Calculated properties

Hf-Co compound Hf2Co (I4/mcm, #140) by r2SCAN => net magnetization 0.00 μB/atom
calcium chromium carbide (CaCr4C4) (I4/m, #87) by r2SCAN => net magnetization 0.33 μB/atom
K3LiP2O7 (C222_1, #20) by r2SCAN+rVV10 => net magnetization 0.00 μB/atom
Zr2GeTe (P6_3/mmc, #194) by r2SCAN+rVV10 => net magnetization 0.00 μB/atom
Ca2FeO3Cl (P4/nmm, #129) by r2SCAN => net magnetization 0.00 μB/atom
Ta-Ni-Al compound TaNiAl (Amm2, #38) by r2SCAN (remark: the magnetic order is undecided) => net magnetization 0.00 μB/atom
ScAlCO (P6_3mc, #186) by r2SCAN => net magnetization 0.00 μB/atom
In11S16 (P-4m2) by r2SCAN => net magnetization 0.00 μB/atom
magnesium vanadium boride (MgVB4) (P6/mmm, #191) by r2SCAN => net magnetization 0.00 μB/atom
Ag2InAlSe2S2 (C2) by r2SCAN => net magnetization 0.00 μB/atom
PdP2O6 (Pmna, #53) by r2SCAN+rVV10 => net magnetization 0.00 μB/atom
double perovskite strontium copper tungstate by r2SCAN+U => net magnetization 0.00 μB/atom
dysprosium chromium oxide (Dy3CrO6) (R-3, #148) by r2SCAN+U (remark: 4f moments left out; the magnetic order is undecided) => net magnetization 0.00 μB/atom
yttrium(III) telluride (Fddd, #70) by r2SCAN+D4 => net magnetization 0.00 μB/atom
Ti2NbHg (P4/mmm) by r2SCAN => net magnetization 0.00 μB/atom
Hf5Si3 (P63/mcm) by r2SCAN => net magnetization 0.00 μB/atom